Computed values

GGA-PBEsol run on SnPtSe4, sheet finished: ionization energy = 5.45 eV